First-principles data

* monoclinic CdZn2Mg3Te6 (#8): PBEsol orientationally averaged effective hole mass (harmonic average) 0.251 mₑ, modulus of rigidity (Hill average) 14.83 GPa, Young's modulus E in the Hill approximation 39.72 GPa, largest normal-mode wavenumber at the simulation cell's Brillouin-zone center 263.5 cm-1, formation energy referenced to the R3m phases of MgCdTe2 and MgZnTe2 -2.336 meV/atom, VRH Poisson's ratio 0.339
* monoclinic ordered ZrS0.5SeTe0.5 (#6), 2D form, thickness 1 layer: PBE+D3(BJ) ΔHf -1.2 eV per atom
* tetragonal CuLaOS (#129), neutral interstitial hydrogen, in-plane strain: +1% biaxial, plane: (001), cell size: 32 atoms, μi = μi(pure element): r2SCAN (remark: doubtful: it includes the strain energy of another functional's geometry) defect formation energy 2.7 eV
* hexagonal CaKCO3F (#187), sodium substitutional on potassium, site fraction 1/4: PBE+D3 (remark: doubtful: it includes the strain energy of another functional's geometry) substitution energy E_sub 0.4 eV
* trigonal In6P3As2Sb (#156), sulfur substitutional on arsenic (site 2 of 2), site fraction 1/6: PBEsol calculated energy gap between occupied and unoccupied states 0.000 eV
* tetragonal Th2O2SeS (#99): HSE03 calculated energy gap 1.6 eV
* Cu2Sb, (100)-oriented film, about 8 Å thick, with gold in place of the outermost copper: PBE E_vac − EF 4.5 eV
* rhombohedral AlInO3 (#155), tin substitutional on indium, 25% Sn-doped: PBEsol (remark: doubtful: the k-mesh, or the interpolation on it, may be too coarse) total magnetic moment per cell 0.092 μ_B, largest on-site spin moment 0.035 μ_B
* ScAlN2 (P3m1), neutral Sc vacancy, 36-atom cell, from the pure elements: LDA defect formation energy 10.7 eV
* InGa3Se3S (P3m1), Sn substituting for In, under +2% of biaxial strain in the (0001) plane (on the ordered crystal's own axes), 1 in 4: PET-OMat-S+D3(BJ) (machine-learned potential) substitution energy E_sub 0.5 eV
* ScGa3Al2N6 (P3m1), Sn substituting for Al (site 2 of 2), 16.7% Sn: PBE a-axis length 3.258 Å, c 15.92 Å, average distance from the dopant site to its 4 nearest neighbors 2.147 Å, relative change in mean atomic volume 2.870 %
* rhombohedral ordered Hf0.2Zr0.8Se2 (#166), (10-11)-oriented surface, t_film = 8.5 Å: PBEsol EA 5.5 eV
* hexagonal NiRh2Fe (#187), (11-20)-oriented surface, t_film = 3.9 Å: PET-OMat-S (machine-learned potential) specific surface energy 2.2 J m-2
* β-GaSe, 2D form, thickness 1 layer: MS2 EA 3.6 eV; vs expt.: GaSe (phase not stated): electron affinity = 3.35 eV
* orthorhombic GaIn2AsSb2 (#44): WC (remark: doubtful: it includes the strain energy of another functional's geometry) ΔHf -0.1 eV per atom
* orthorhombic MoHfSi (#62), (010)-oriented surface, t_film = 6.9 Å: PBEsol E_vac − EF 4.0 eV
* trigonal Al6CuNi2Pt (#156), silicon substitutional on aluminum (next to 6 Ni), site fraction 1/18: LDA DOS within ~0.4 eV of EF 0.213 states/eV per atom
* SnSi3CGe3 (Cm): PET-OMAD-S (machine-learned potential) V/N 19 Å^3/atom
* Cs3LaLu2S6 (C2/m): PBEsol modulus of rigidity (Hill average) 25.94 GPa, Young's modulus E in the Hill approximation 65.23 GPa, largest normal-mode wavenumber at the simulation cell's Brillouin-zone center 265.5 cm-1, formation energy referenced to the R-3m phases of CsLuS2 and CsLaS2 10.55 meV/atom, VRH Poisson's ratio 0.257, vL (polycrystal) 3.876 km/s
* trigonal Ca2SrF6 (#164), (10-10)-oriented surface, t_film = 6.8 Å: PBEsol ionisation energy 7.6 eV
* rock-salt PbTe, (001)-oriented surface, t_film = 16.1 Å: r2SCAN EA 3.6 eV; vs expt.: PbTe (Fm-3m): electron affinity = 4.6 eV
* Co (Fm-3m): MEAM (force field) vL (polycrystal) 5.946 km/s, vt (polycrystal) 3.162 km/s, Debye temperature derived from elastic moduli 472.2 K; vs expt.: Debye temperature = 410 K (cubic); Co (P63/mmc): transverse speed of sound = 3.1 km/s (293 K); Co (fcc + hcp): longitudinal speed of sound = 5.749 km/s (polycrystal, cast, mixed 33% fcc and 67% hcp)
* hexagonal ordered Ta0.5Nb0.5Cr2 (#186): PBE (remark: doubtful: it includes the strain energy of another functional's geometry) formation energy referenced to the P63/mmc phases of TaCr2 and NbCr2 1.217 meV/atom
* tetragonal Al4CuIr (#97), (100)-oriented surface, t_film = 6.1 Å: vdW-DF-cx (remark: doubtful: it includes the strain energy of another functional's geometry) specific surface energy 1.9 J m-2